First-principles data

the transition state of the gas-phase ligand exchange Ru(MeCp)2 + AlCl3 → Ru(MeCp)Cl + Al(MeCp)Cl2, singlet path, step 1 of 2 / ωB97X-D3(BJ) / aluminum–carbon distance for the bond that the reaction forms: 2.02 Å / Mayer bond order (MBO) of the Al–C bond created during the reaction: 0.74
β-Si3N4 (0001) with surface densities of 6.0 nm⁻² for NH2 and 6.0 nm⁻² for NH, N atom (in C4H12N2Si; bonded to 2 C and Si; N-C 1.38 to 1.45 Å, N-Si 1.75 Å) of the adsorbed product of the step N-SiH(NMe2)2* + H → N-SiH(NMe2)(NMeCH2)* + H2 (earlier: SiH(NMe2)3 binds at N-H and loses NMe2 as HNMe2), 0.67 nm⁻² coverage / HSE06 ΔSCF on r2SCAN+rVV10 geometries (remark: not checked against measurements; the product may have lower forms) / N 1s core-electron binding energy shift (ΔCEBE) from N attached to 2 C and one Si in gaseous (Me2N)3SiH: -0.74 eV
alpha-Al2O3 in R-3c, La on Al's site next to interstitial O, charge +1, spin 1/2, about C1 symmetry, nucleus: Al with 6 O at 1.77 to 1.96 Å, 1.78 Å from the atom with the most spin / DD-PBE0 on HSE06 geometries / aluminum-27 nuclear quadrupole coupling eQV_zz/h: -9.49 MHz / net unpaired spin inside the atomic Voronoi polyhedron: -0.004 electrons
diamond (Fd-3m) with 1.56% of the C atoms replaced by Ga (2.8×10²¹ cm⁻³), neutral dopants arranged periodically, fixed undoped r2SCAN cell, without spin-orbit interaction / HSE06 on r2SCAN geometries (remark: not checked against measurements) / calculated host bandgap before doping: 5.295 eV
WBr5* on CH3-precovered Si-terminated t-WSi2(112) (4.8 CH3 per nm²), lateral cell area: 1.24 nm² / rev-vdW-DF2 (remark: the surface itself rearranges; the layer rearranges into a higher form than its reference, and a lower one may exist) / q_ads (Bader): -1.19 e / change in work function due to adsorption: 0.88 eV / highest adsorbate normal-mode frequency (harmonic approximation): 220 cm⁻¹
amorphous phase of TiO2, one N2 molecule, deepest energy well in a single cell, centered 2.07 Å from the closest atom of the undisturbed matrix, with a closest contact of 2.43 Å between N and Ti / PBE0-D3(BJ) on r2SCAN+rVV10 geometries (remark: not checked against measurements; a learned potential made the glass) / solution energy E_sol (gas-phase reference, negative = bound): 1.22 eV
diamond cubic Si, Se_Si-Pt_Si complex, charge +1, spin 1/2, about C1 symmetry, nucleus: Si with 4 Si at 2.35 to 2.36 Å, 5.97 Å from the atom with the most spin / PBEsol on HSE06 geometries (remark: sensitive to the k-mesh; rough, as it's sensitive to the k-mesh; the isotropic part lacks core polarization) / ²⁹Si isotropic hyperfine coupling constant: -8.02 MHz / anisotropic HF interaction constant b for ²⁹Si (defined by A∥ = a + 2b): -2.00 MHz
C-doped Σ3 (111)[1-10] coherent twin grain boundary of fcc Ir, interstitial impurity, 1.3 impurity atoms per nm² / PBEsol+SOC + Landauer transport (remark: the same calculation in r2SCAN missed its lab check on pure metals' clean boundaries; the solute hardly binds there; the solute's site lies off the boundary plane; may not be converged) / Δγ_GB (specific resistance change from the clean GB): 0.039 fΩ m² / Sharvin-corrected specific resistance: 0.177 fΩ m² / mean probability of electron backscattering at the interface: 24.3 % / Landauer conductance per unit cross-sectional area: 1.373 ×10¹⁵ S/m²